DFT results

We ran PBEsol on YAlPAs in Pmm2 and found that its ΔHf is -0.62 eV atom⁻¹.

We ran PBE on Ti6Co16SiAs6 in Fm-3m and found that its ΔHf is -0.45 eV atom⁻¹.

We ran PBE on alpha-GeTe in R3m and found that its ΔHf is -0.10 eV atom⁻¹. In the lab, it shows a formation enthalpy of -7.8 kcal/mol, or -0.169 eV/atom (298 K).

We ran PBEsol on InGaAlN₃ in P3m1 and found that its ΔHf is -0.63 eV atom⁻¹.

We ran PBEsol on GaScO₃ in R32 and found that its ΔHf is -2.75 eV atom⁻¹.

We ran vdW-DF-C09 on LaPd₅ in P6/mmm and found that its ΔHf is -0.55 eV atom⁻¹.

When RhCu in P6̄m2 is calculated with PBEsol, the ΔHf is 0.11 eV atom⁻¹.

When spinel MgLu₂S₄ is calculated with PBE (remark: doubtful: it includes the strain energy of another functional's geometry), the ΔHf is -1.89 eV atom⁻¹.

When In₂AlSb₃ in I4̄m2 is calculated with LDA (remark: doubtful: it includes the strain energy of another functional's geometry), the ΔHf is -0.10 eV atom⁻¹.

We ran PBEsol on HoAgSe₂ in I4₁/amd and found that its ΔHf is -1.15 eV atom⁻¹.

We ran PET-OMat-S (machine-learned potential) on In₂PAs in Cm and found that its ΔHf is -0.23 eV atom⁻¹.

When Li₂MnCl₄ in Fmmm is calculated with LDA (remark: doubtful: it includes the strain energy of another functional's geometry), the ΔHf is -1.55 eV atom⁻¹.

When Al₂SeS in P6₃mc is calculated with PET-OMat-S+D3(BJ) (machine-learned potential), the ΔHf is -0.77 eV atom⁻¹.

When CaZn₃O₄ in Pmm2 is calculated with RPBE, the ΔHf is -1.74 eV atom⁻¹.

We ran PBE on BeHg2Zn2O5 in C2/m and found that its ΔHf is -0.93 eV atom⁻¹.

We ran PET-OMat-S (machine-learned potential) on PbZnSeTe in R3m (remark: doubtful: it includes the strain energy of another functional's geometry) and found that its ΔHf is -0.32 eV atom⁻¹.

When emplectite CuBiS₂ is calculated with PBEsol, the ΔHf is -0.32 eV atom⁻¹. Experiment gives CuBiS2 (Pnma) a formation enthalpy of -138.2 kJ/mol (298 K, EMF).

We ran LDA on CoNiCu2 in Cmmm (remark: doubtful: it includes the strain energy of another functional's geometry) and found that its ΔHf is 0.20 eV atom⁻¹.

We ran PBE+D3(BJ) on Li₅Cl₄Br in I4/mmm (remark: doubtful: it includes the strain energy of another functional's geometry) and found that its ΔHf is -1.93 eV atom⁻¹.

We ran PBEsol on Mo₂MnSi in Fm3̄m (remark: not the ground state) and found that its ΔHf is -0.11 eV atom⁻¹.

When PbSi₂Ge₃ in C222₁ is calculated with PET-MAD-S 1.6 (machine-learned potential), the ΔHf is 0.13 eV atom⁻¹.

When Mn₄PbCr₃O₁₂ in Im3̄ is calculated with PBE+U, the ΔHf is -1.90 eV atom⁻¹.

When HfSnS4 in P21/m is calculated with r2SCAN, the ΔHf is -0.99 eV atom⁻¹.

We ran PBEsol on Sr2ZrHfO6 in Pmm2 and found that its ΔHf is -3.39 eV atom⁻¹.

We ran PBE on WTi₃Si₂Ge₂ in Pmm2 (remark: doubtful: it includes the strain energy of another functional's geometry) and found that its ΔHf is -0.33 eV atom⁻¹.

When Ag₅CuGe₂ in Pm is calculated with PBEsol, the ΔHf is 0.07 eV atom⁻¹.

When Mg₃P₂ in Ia3̄ is calculated with MACE-MPA-0 (machine-learned potential), the ΔHf is -0.68 eV atom⁻¹. Experimentally, it has a formation enthalpy of -464.6 kJ/mol (298 K, relative to white phosphorus).

We ran PBEsol on CdZnS2 in P-4m2 and found that its ΔHf is -0.72 eV atom⁻¹.

We ran PET-OMAD-S (machine-learned potential) on TlGaTe2 in I4/mcm and found that its ΔHf is -0.33 eV atom⁻¹.

We ran PBEsol on Sc4RuZnGa2 in R-3m and found that its ΔHf is -0.59 eV atom⁻¹.

We ran r2SCAN on Nb₂Pb₄C₃Ge₃ in P3m1 and found that its ΔHf is 0.66 eV atom⁻¹.

We ran PET-MAD-S 1.6 (machine-learned potential) on Sn₅STe₄ in I4/mmm and found that its ΔHf is -0.28 eV atom⁻¹.